We ran HSE06 on r2SCAN geometries on an In atom (neighbours O at 2.08, 2.12, 2.12, 2.16 and 2.39 Å; nearest metal Zn at 3.25 Å; 2.48 Å from the defect) at an O vacancy (charge +1; the missing O was bonded to 1 In, 1 Ga and 1 Zn; nearest metals Ga at 1.9 Å, Zn at 2.3 Å, In at 2.5 Å, Zn at 3.2 Å and In at 3.4 Å) in non-crystalline InGaZnO4 (remark: not checked against measurements; a learned potential made the glass; it may ionize in a larger cell; this method's Ga and In couplings were 30 to 70% too small in two measured radicals; the isotropic part lacks core polarization; this form is never the stable one in HSE06) and found that its ¹¹⁵In isotropic hyperfine coupling constant is 256 MHz, its ¹¹⁵In A-tensor principal value (smallest by absolute value) is 250 MHz, its A_mid(¹¹⁵In) (hyperfine principal value of intermediate magnitude) is 250 MHz and its ¹¹⁵In HFCC (largest-magnitude principal component) is 268 MHz.